crystal  symmetry  theory  remark  result
WMo5N6  C2/m  PET-OMAD-S (machine-learned potential)  without LO-TO splitting  highest optical phonon frequency at Γ 628 cm^-1
MgZnO2  Cm  GGA-PBEsol  -  a-axis lattice constant 11.71 Å; unit cell dimension b 3.270 Å; c lattice constant 5.613 Å; theoretical density 4.262 g/cm3; average nearest-neighbor distance 1.968 Å; cell angle beta (conventional cell) 118.1 degrees
ordered W0.5Mo0.5  Cmmm  AM05  -  B_0 305 GPa
Ga6P4SbAs  Pm  HSEsol  -  computed band-gap energy 1.28 eV